{"compound": "Nb2N", "space_group": "P-31m", "system": "Si migration by the interstitial mechanism", "method": "HSE06 on r²SCAN geometries", "remark": "not checked against measurements; a lower, disordered structure isn't counted; a hybrid on so coarse a k-mesh is unreliable in a metal", "migration energy in the (001) plane [eV]": 2.62}
{"compound": "IGZO", "space_group": "P2/m", "system": "magnesium hopping between interstitial positions, with its cations ordered, path: the lowest for long-range travel along one line, charge +2", "method": "DFT (PBEsol)", "remark": "not checked against measurements", "activation barrier for hopping [eV]": 0.98, "activation volume for migration (positive when the barrier increases with pressure) [Å3]": -1.2, "strain derivative of the migration barrier for biaxial strain in the (001) plane (tensile positive) [meV/%]": -55, "dE_m/dε (uniaxial stress ∥ [100], tensile ε > 0) [meV/%]": -48}
{"compound": "single Si vacancy on Ca-terminated CaSi(010) (CrB type)", "system": "bulk-truncated surface, most stable termination", "method": "DFT (PBEsol)", "remark": "the same calculation in r2SCAN missed its lab check on pure metals' adatoms; uses lower magnetic states in which it wasn't relaxed", "migration barrier parallel to [001] [eV]": 2.05, "diffusion activation energy parallel to [001], including the defect formation energy, for the stoichiometric crystal at 300 °C [eV]": 3.42, "energy barrier to migration at right angles to [001] [eV]": 3.00, "Arrhenius activation energy for diffusion (formation + migration) at right angles to [001], stoichiometric material at 300 °C [eV]": 4.38}
{"compound": "Mo", "space_group": "Im-3m", "system": "Mg migration by the vacancy mechanism, path: the lowest for long-range travel, on Mo's site, paired with a vacancy of Mo", "method": "r2SCAN meta-GGA", "activation barrier for hopping [eV]": 1.45}
{"compound": "Al adatom on Al-terminated D513 Ni2Al3(10-11)", "system": "bulk-truncated surface, most stable termination", "method": "DFT (PBEsol)", "remark": "the same calculation in r2SCAN missed its lab check on pure metals' adatoms", "migration barrier parallel to [010] [eV]": 0.78, "diffusion activation energy parallel to [010], including the defect formation energy, for the stoichiometric crystal at 300 °C [eV]": 1.01, "energy barrier to migration at right angles to [010] [eV]": 1.02, "Arrhenius activation energy for diffusion (formation + migration) at right angles to [010], stoichiometric material at 300 °C [eV]": 1.24}
{"compound": "zirconium nitride", "space_group": "Fm-3m", "system": "silver hopping between interstitial positions", "method": "PBEsol on r²SCAN geometries", "remark": "not checked against measurements", "migration energy for three-dimensional diffusion [eV]": 1.37, "highest saddle-point energy along the Ag diffusion path relative to bulk Ag [eV]": 11.66, "relative energy of the true interstitial configuration, referenced to the most stable configuration with the atom on a host site [eV]": 0.84, "E_m for the direct interstitial mechanism, solute never residing on a host site [eV]": 0.53}
{"compound": "vacancy on the Al sublattice at the Ca-terminated (311) facet of Al2Ca (C15)", "system": "bulk-truncated surface, most stable termination", "method": "DFT (PBEsol)", "remark": "the same calculation in r2SCAN missed its lab check on pure metals' adatoms; a lower path may exist; this ideal face wouldn't be stable in equilibrium", "energy barrier to migration at right angles to [0-11] [eV]": 1.63, "Arrhenius activation energy for diffusion (formation + migration) at right angles to [0-11], stoichiometric material at 300 °C [eV]": 1.86}
{"compound": "Si monovacancy on I4/mmm Pt2Si(001) with Si termination", "system": "bulk-truncated surface, most stable termination", "method": "DFT (PBEsol)", "remark": "the same calculation in r2SCAN missed its lab check on pure metals' adatoms; this ideal face wouldn't be stable in equilibrium", "saddle-point energy for migration relative to the initial site [eV]": 1.38}
{"compound": "NiSi", "space_group": "Pnma", "system": "Mo migration by the vacancy mechanism, on Ni's site, paired with a vacancy of Ni, axes b < a < c", "method": "r2SCAN meta-GGA", "remark": "not checked against measurements; activation energies built on it missed their lab check", "E_m along [010] [eV]": 2.03, "upper-bound activation energy for migration in three dimensions [eV]": 2.64, "maximum saddle-point energy of the dopant-moving jumps, with the lowest dopant–vacancy pair as zero [eV]": 2.03}
{"compound": "vanadium disilicide", "space_group": "P6222", "system": "vanadium self-interstitial", "method": "RPBE", "remark": "the same calculation in r2SCAN missed its lab check on diffusion in compounds", "migration energy E_m (∥ c) [eV]": 1.14, "defect formation energy plus migration barrier along the c axis, stoichiometric crystal at 300 °C [eV]": 6.47}
{"compound": "dimolybdenum nitride", "space_group": "I41/amd", "system": "cobalt hopping between interstitial positions", "method": "RPBE on r²SCAN geometries", "remark": "not checked against measurements; the host's order may not be its lowest; the perfect host can distort, which makes this less sure; the ideal crystal is unstable in this method; a lower, rearranged form of the interstitial may be missing", "migration energy for three-dimensional diffusion [eV]": 1.65, "highest saddle-point energy along the Co diffusion path relative to bulk Co [eV]": 4.14}
{"compound": "pentamolybdenum trisilicide", "space_group": "I4/mcm", "system": "silicon vacancy", "method": "DFT (PBEsol)", "remark": "the same calculation in r2SCAN missed its lab check on diffusion in compounds", "migration energy E_m (∥ c) [eV]": 0.92, "defect formation energy plus migration barrier along the c axis, stoichiometric crystal at 300 °C [eV]": 2.60}
{"compound": "monoclinic hafnium oxide", "system": "manganese hopping between interstitial positions, path: the lowest for long-range travel along one line, charge +2", "method": "r2SCAN meta-GGA", "remark": "a change of spin could lower the barrier; not checked against measurements", "activation barrier for hopping [eV]": 3.37, "activation volume for migration (positive when the barrier increases with pressure) [Å3]": 8.9}
{"compound": "NiAl", "space_group": "Pm-3m", "system": "Mo migration by the vacancy mechanism, on Ni's site, paired with a vacancy of Ni", "method": "RPBE on r²SCAN geometries", "remark": "not checked against measurements; an upper bound; activation energies built on it missed their lab check", "migration energy for three-dimensional diffusion [eV]": 2.42, "maximum saddle-point energy of the dopant-moving jumps, with the lowest dopant–vacancy pair as zero [eV]": 2.42}
{"compound": "osmium", "space_group": "P63/mmc", "system": "molybdenum diffusion by exchange with a vacancy, on the Os sublattice, in a pair with one Os vacancy", "method": "optB86b-vdW on r²SCAN geometries", "remark": "not checked against measurements", "migration energy in the (001) plane [eV]": 3.08, "upper-bound activation energy for migration in three dimensions [eV]": 3.22, "solute–vacancy binding energy (positive = attractive) [eV]": -0.02}
{"compound": "diffusion of the Al self-interstitial in bulk CsCl-type IrAl", "method": "RPBE", "remark": "not checked against measurements", "barrier to migration [eV]": 0.50}
{"compound": "W2C", "space_group": "P-31m", "system": "Ti migration by the interstitial mechanism", "method": "HSE06 on r²SCAN geometries", "remark": "not checked against measurements; a hybrid on so coarse a k-mesh is unreliable in a metal", "migration energy for three-dimensional diffusion [eV]": 1.36}
{"compound": "Ti adatom on the Si/Ti-terminated (101) surface of FeB-type TiSi", "system": "bulk-truncated surface, most stable termination", "method": "DFT (PBEsol)", "remark": "the same calculation in r2SCAN missed its lab check on pure metals' adatoms; a lower path may exist; uses lower magnetic states in which it wasn't relaxed", "migration barrier parallel to [010] [eV]": 1.26, "diffusion activation energy parallel to [010], including the defect formation energy, for the stoichiometric crystal at 300 °C [eV]": 1.87, "energy barrier to migration at right angles to [010] [eV]": 3.14, "Arrhenius activation energy for diffusion (formation + migration) at right angles to [010], stoichiometric material at 300 °C [eV]": 3.76}
{"compound": "rock-salt TiN", "space_group": "Fm-3m", "system": "Ag migration by the vacancy mechanism, path: the lowest for long-range travel, on Ti's site, paired with a vacancy of Ti", "method": "r2SCAN meta-GGA", "remark": "not checked against measurements", "activation barrier for hopping [eV]": 3.35}
{"compound": "fluorite-type cobalt disilicide", "system": "niobium–vacancy pair moving on the cobalt sublattice, path: the lowest for long-range travel", "method": "RPBE", "remark": "not checked against measurements", "activation barrier for hopping [eV]": 2.33}
{"compound": "bcc tungsten", "system": "germanium–vacancy pair moving on the tungsten sublattice, path: the lowest for long-range travel", "method": "RPBE", "activation barrier for hopping [eV]": 2.02}
{"compound": "zinc-blende SiGe", "space_group": "F-43m", "system": "phosphorus hopping between interstitial positions, an ordered alloy, path: the lowest for long-range travel, charge -1", "method": "DFT (PBEsol)", "remark": "not checked against measurements", "activation barrier for hopping [eV]": 0.58}
{"compound": "tungsten disilicide", "space_group": "I4/mmm", "system": "aluminum diffusion by exchange with a vacancy, on the Si sublattice, in a pair with one Si vacancy", "method": "RPBE on r²SCAN geometries", "remark": "not checked against measurements; activation energies built on it missed their lab check", "migration energy in the (001) plane [eV]": 0.59, "upper-bound activation energy for migration in three dimensions [eV]": 1.74, "maximum saddle-point energy of the dopant-moving jumps, with the lowest dopant–vacancy pair as zero [eV]": 0.53}
{"compound": "β-silicon nitride", "system": "oxygen hopping between interstitial positions, path: the lowest for long-range travel along one line, charge -2", "method": "HSE06 hybrid DFT", "remark": "not checked against measurements", "activation barrier for hopping [eV]": 0.56}